With PBEsol on HSE06 geometries, we obtain for La on Zr's site next to La on Zr's site in monoclinic ZrO2 in P21/c (charge -1, spin 1/2, about C1 symmetry, nucleus: O with 2 Zr at 2.18 Å and 1 La at 2.54 Å, with the most spin) (remark: this charge is never the stable one) a ¹⁷O A_iso of -23.5 MHz, a ¹⁷O anisotropic hfi parameter (A∥ − a)/2 of -86.8 MHz, a ¹⁷O quadrupolar coupling constant CQ of -9.55 MHz and a spin-up minus spin-down electron count in the atom's Voronoi cell of 0.591 electrons.
Calculations on a Ca atom occupying a Hf lattice site neighboring an O vacancy in monoclinic hafnium dioxide (charge +1, spin 1/2, on the O site with 3 Hf at a mean 2.08 Å, about C1 symmetry, nucleus: O with 2 Hf at 1.98 to 2.06 Å and 1 Ca at 2.25 Å, 2.81 Å from the atom with the most spin) with HSE (remark: this charge is never the stable one) yield a ¹⁷O A_iso of -6.21 MHz, a ¹⁷O anisotropic hfi parameter (A∥ − a)/2 of -6.04 MHz, a ¹⁷O quadrupolar coupling constant CQ of 1.56 MHz, an EFG asymmetry (Vxx − Vyy)/Vzz of 0.65, a spin-up minus spin-down electron count in the atom's Voronoi cell of 0.033 electrons and a s-orbital spin population in the atom's PAW sphere of 0.001 electrons.
Calculations on an Ag atom occupying a Hf lattice site in HZO (HfZrO4) in No. 7 (polar orthorhombic phase, Hf and Zr in alternate (001) planes, charge +1, spin 1, about C1 symmetry, nucleus: O with 2 Zr at 2.18 to 2.27 Å, 1 Hf at 2.24 Å, 1 O at 2.35 Å and 1 Ag at 2.52 Å, with the most spin) with DD-PBE0 on HSE06 geometries (remark: a lower, rearranged state exists) yield a ¹⁷O A_iso of -21.4 MHz, a ¹⁷O anisotropic hfi parameter (A∥ − a)/2 of -55.5 MHz, a ¹⁷O quadrupolar coupling constant CQ of -12.4 MHz and a spin-up minus spin-down electron count in the atom's Voronoi cell of 0.713 electrons.
Calculations on a C atom occupying an Al lattice site neighboring a F atom occupying an O lattice site in α-aluminium oxide (charge +1, spin 1/2, about C1 symmetry, nucleus: O with 1 C at 1.39 Å and 3 Al at 1.97 to 2.19 Å, 1.39 Å from the atom with the most spin) with r²SCAN on HSE06 geometries (remark: in a test radical the isotropic part was over 25% off the all-electron value) yield a ¹⁷O A_iso of -21.9 MHz and a ¹⁷O anisotropic hfi parameter (A∥ − a)/2 of -13.9 MHz.